bimolecular oxidative-addition reaction between MoCl4(g) and H2(g) producing MoH2Cl4(g) / transition-state theory with Eckart tunneling on ωB97M-V//ωB97X-D3(BJ) (remark: this method missed its lab check on rates; part of the path wasn't followed, so the barrier may be higher; needs a change of spin, so may be far slower; may be far slower at low pressure) / log10(k∞/cm³ molecule⁻¹ s⁻¹) at 100 °C on the singlet surface: -42.7 / log10(k∞/cm³ molecule⁻¹ s⁻¹) at 200 °C on the singlet surface: -36.2 / log10(k∞/cm³ molecule⁻¹ s⁻¹) at 300 °C on the singlet surface: -31.9 / log10(k∞/cm³ molecule⁻¹ s⁻¹) at 400 °C on the singlet surface: -28.9
gas-phase protolysis Ru(EtCp)2 + HCl → Ru(EtCp)Cl + EtCpH, EtCpH: 1-ethylcyclopentadiene / transition-state theory with Eckart tunneling on r2SCAN-D4//ωB97X-D3(BJ) (remark: the same calculation in ωB97M-V missed its lab check on rates) / log10 rate constant (cm3 molecule-1 s-1, 100 °C, high-P limit): -30.9 / log10 rate constant (cm3 molecule-1 s-1, 200 °C, high-P limit): -26.1 / log10 rate constant (cm3 molecule-1 s-1, 300 °C, high-P limit): -23.8 / log10 rate constant (cm3 molecule-1 s-1, 400 °C, high-P limit): -22.2
gas-phase reaction SiH2Cl2 + (CH3)3CNH2 → SiHCl2NHC(CH3)3 + H2 / transition-state theory with Eckart tunneling on PBE0-D3(BJ)//ωB97X-D3(BJ) (remark: the same calculation in ωB97M-V missed its lab check on rates) / log10 rate constant (cm3 molecule-1 s-1, 100 °C, high-P limit): -30.7 / log10 rate constant (cm3 molecule-1 s-1, 200 °C, high-P limit): -27.7 / log10 rate constant (cm3 molecule-1 s-1, 300 °C, high-P limit): -25.5 / log10 rate constant (cm3 molecule-1 s-1, 400 °C, high-P limit): -24.0
bimolecular oxidative-addition reaction between CuCl(g) and N2H4(g) producing Cu(NH2)2Cl(g) / transition-state theory with Eckart tunneling on PBE0-D3(BJ)//ωB97X-D3(BJ) (remark: the same calculation in ωB97M-V missed its lab check on rates; spin-contaminated; may be far slower at low pressure; the pair may be trapped as a complex) / log10 rate constant (cm3 molecule-1 s-1, 100 °C, high-P limit): -13.8 / log10 rate constant (cm3 molecule-1 s-1, 200 °C, high-P limit): -13.7 / log10 rate constant (cm3 molecule-1 s-1, 300 °C, high-P limit): -13.6 / log10 rate constant (cm3 molecule-1 s-1, 400 °C, high-P limit): -13.5